Computed values

gaseous [BeH2]2 by PBE0-D3(BJ) → dipole moment 0.00 D, HOMO energy -8.77 eV, calculated HOMO-LUMO gap 6.33 eV, zero-point energy 83.9 kJ/mol, standard entropy at 298 K 231 J/(mol K), harmonic wavenumber of the strongest infrared band 1454 cm-1
gaseous SnMe3F by PBE0-D3(BJ) → dipole moment 3.24 D, HOMO energy -8.10 eV, calculated HOMO-LUMO gap 7.56 eV, zero-point energy 287.9 kJ/mol, standard entropy at 298 K 397 J/(mol K), harmonic wavenumber of the strongest infrared band 787 cm-1
gaseous InCl(OH)2 by PBE0-D3(BJ) → dipole moment 0.80 D, HOMO energy -9.06 eV, calculated HOMO-LUMO gap 6.71 eV, zero-point energy 72.1 kJ/mol, standard entropy at 298 K 341 J/(mol K), harmonic wavenumber of the strongest infrared band 314 cm-1
gaseous GaH2(NCO) by PBE0-D3(BJ) → dipole moment 2.93 D, HOMO energy -8.28 eV, calculated HOMO-LUMO gap 6.35 eV, zero-point energy 70.4 kJ/mol, standard entropy at 298 K 311 J/(mol K), harmonic wavenumber of the strongest infrared band 2355 cm-1
gaseous AlCl2(OMe), name: dichloro(methoxo)aluminium by ωB97M-V without VV10//ωB97X-D3(BJ) → dipole moment 1.71 D
an isolated pair of neutral F and Na atoms, lowest electronic state found, positive if the Na end is positive by scalar-relativistic r2SCAN → dipole moment (1.4 Å apart) 5.98 D, dipole moment (1.5 Å apart) 6.36 D
gaseous Sn(C9H18NO)(hmds) (C9H18NO has SMILES CC(C)(C)N=C([O-])C(C)(C)C), from the crystal with space group P21/c, 4 formula units per primitive cell by rev-vdW-DF2 → dipole moment 3.45 D, mean Sn-O bond length 2.204 Å, mean Sn-N bond length 2.216 Å
gaseous GaH(C2H5)2 by ωB97X-D3(BJ) → dipole moment 0.68 D
pair of neutral He and I atoms in vacuum, most stable electronic state found, plus sign indicates excess positive charge on the I side by scalar-relativistic r2SCAN → dipole moment (2.4 Å apart) -0.38 D, dipole moment (2.6 Å apart) -0.25 D, dipole moment (2.8 Å apart) -0.16 D, dipole moment (3 Å apart) -0.10 D
gaseous 1,2,4,5-C6H2F4, name: 1,2,4,5-tetrafluorobenzene by ωB97M-V without VV10//ωB97X-D3(BJ) → dipole moment 0.00 D, mean static electronic polarizability 10.4 Å³
pair of neutral Se and Nb atoms in vacuum, most stable electronic state found, plus sign indicates excess positive charge on the Nb side by scalar-relativistic r2SCAN → dipole moment (0.7 Å apart) -1.26 D, dipole moment (0.8 Å apart) -1.46 D, dipole moment (0.9 Å apart) -1.57 D, dipole moment (1 Å apart) -1.27 D, dipole moment (1.1 Å apart) -0.43 D, dipole moment (1.2 Å apart) -2.19 D
gaseous InF3(C2H4), name: (ethylene)trifluoroindium by ωB97M-V without VV10//ωB97X-D3(BJ) → dipole moment 4.61 D